Calculated properties

optB88-vdW predicts that a neutral tin-site vacancy in SnSi3Ge4 (space group P-43m, no. 215) (pure-element reservoirs, 32-atom supercell) (remark: doubtful: it includes the strain energy of another functional's geometry) has a defect formation enthalpy ΔHf of 1.8 eV.
DFT-r2SCAN gives a neutral Ge vacancy (site 6 of 9) in Ge3Si (space group Cm) (36-atom cell, Ge-rich) (remark: doubtful: it includes the strain energy of another functional's geometry) a defect formation enthalpy ΔHf of 2.7 eV.
DFT (LDA) predicts that a neutral oxygen interstitial in alpha-Si3N4 (28-atom simulation cell, N-rich chemical potentials) (remark: doubtful: it includes the strain energy of another functional's geometry) has a defect formation enthalpy ΔHf of 0.7 eV.
MACE-MPA-0 (machine-learned potential) gives a neutral Ta-on-Ti antisite in TiTaSi2 (space group Immm) (under +1% of biaxial strain in the (010) plane (on the ordered crystal's own axes), 32-atom cell, from the pure elements) a defect formation enthalpy ΔHf of 0.7 eV.
PET-OMat-S (machine-learned potential) predicts that a neutral iron-site vacancy (site 1 of 2) in Fe6GaBi (space group P-6m2, no. 187) (pure-element reservoirs, 24-atom supercell) has a defect formation enthalpy ΔHf of 0.6 eV.
PW91 gives a neutral antimony-site vacancy in Li2TaSbO6 (space group R3, no. 146) (pure-element reservoirs, 40-atom supercell) (remark: doubtful: it includes the strain energy of another functional's geometry) a defect formation enthalpy ΔHf of 11.2 eV.
SevenNet-0 (machine-learned potential) predicts that a neutral Pt-on-Al antisite in Mo6PtAl (space group Pm-3) (32-atom cell, from the pure elements) has a defect formation enthalpy ΔHf of 0.3 eV.
DFT-r2SCAN gives a neutral Co-on-Fe antisite in FeCo3 (space group P4/mmm) (32-atom cell, Co-rich) (remark: doubtful: it includes the strain energy of another functional's geometry) a defect formation enthalpy ΔHf of -0.2 eV.